Calculations on VOF [#14] with r2SCAN+U yield a mean V Bader volume of 8.0 Å^3, a mean O Bader volume of 11.0 Å^3 and a mean F Bader volume of 11.5 Å^3.
Calculations on Be₂LiNa₃F₈ [#14] with r2SCAN yield a mean Na Bader volume of 8.2 Å^3, a mean Li Bader volume of 2.9 Å^3, a mean Be Bader volume of 1.3 Å^3 and a mean F Bader volume of 15.2 Å^3.
With r2SCAN+U, we obtain for BaCuFeCmO5 [P4mm] a mean Ba Bader volume of 22.2 Å^3, a mean Cu Bader volume of 9.9 Å^3, a mean Fe Bader volume of 8.7 Å^3, a mean Bader volume per curium atom of 16.0 Å^3 and a mean O Bader volume of 12.5 Å^3.
Calculations on InPt [#194] with r2SCAN yield a mean Pt Bader volume of 23.2 Å^3 and a mean In Bader volume of 17.4 Å^3.
With r2SCAN, we obtain for AlZnAg₂ [#8] a mean Ag Bader volume of 18.6 Å^3, a mean Zn Bader volume of 14.4 Å^3 and a mean Al Bader volume of 12.0 Å^3.
With r2SCAN, we obtain for Nb2V3Rh [P63/mmc] a mean Nb Bader volume of 16.1 Å^3, a mean V Bader volume of 12.7 Å^3 and a mean Rh Bader volume of 20.4 Å^3.
Calculations on Ba3Lu2TcO9 [P-3m1] with r2SCAN yield a mean Ba Bader volume of 22.8 Å^3, a mean Lu Bader volume of 11.3 Å^3, a mean Tc Bader volume of 8.9 Å^3 and a mean O Bader volume of 13.6 Å^3.
With r2SCAN+rVV10, we obtain for Pu₂RbSbS₈ [#8] a mean Rb Bader volume of 25.1 Å^3, a mean Pu Bader volume of 18.2 Å^3, a mean Sb Bader volume of 25.4 Å^3 and a mean S Bader volume of 27.0 Å^3.
With r2SCAN, we obtain for AlGa₆Ag₂ [#187] a mean Ag Bader volume of 17.7 Å^3, a mean Ga Bader volume of 17.6 Å^3 and a mean Al Bader volume of 15.6 Å^3.
Calculations on PuSc₂Na₃Se₆ [#12] with r2SCAN yield a mean Na Bader volume of 9.6 Å^3, a mean Sc Bader volume of 11.0 Å^3, a mean Pu Bader volume of 21.1 Å^3 and a mean Se Bader volume of 36.7 Å^3.
Calculations on Ga₅YLa₄ [#123] with r2SCAN yield a mean La Bader volume of 24.7 Å^3, a mean Y Bader volume of 17.3 Å^3 and a mean Ga Bader volume of 28.7 Å^3.
Calculations on Sr2PdAu3Ga4 [P-4m2] with r2SCAN yield a mean Sr Bader volume of 18.8 Å^3, a mean Pd Bader volume of 22.4 Å^3, a mean Au Bader volume of 27.5 Å^3 and a mean Ga Bader volume of 16.9 Å^3.
Calculations on AlGa₆Zn [#38] with r2SCAN yield a mean Zn Bader volume of 16.5 Å^3, a mean Ga Bader volume of 18.4 Å^3 and a mean Al Bader volume of 13.7 Å^3.
Calculations on InPd₃Mg₃ [#166] with r2SCAN yield a mean Mg Bader volume of 6.5 Å^3, a mean Pd Bader volume of 28.5 Å^3 and a mean In Bader volume of 21.9 Å^3.
With r2SCAN+rVV10, we obtain for C3H4N4 [P21/c] a mean C Bader volume of 8.1 Å^3, a mean H Bader volume of 4.2 Å^3 and a mean N Bader volume of 14.8 Å^3.
Calculations on AgBaAs [#187] with r2SCAN+rVV10 yield a mean Ba Bader volume of 26.9 Å^3, a mean Ag Bader volume of 24.2 Å^3 and a mean As Bader volume of 30.9 Å^3.